Q: What does PBE give for Li2TaNbO6 (C2) (-2% uniaxial strain along [010])?
A: The conduction-band effective mass is 1.53 m_e.

Q: What does r²SCAN give for lanthanum scandium oxide (LaScO3) (C2/m, no. 12) (under biaxial strain of -1.5% in the (100) plane)?
A: The conduction-band effective mass is 1.02 m_e.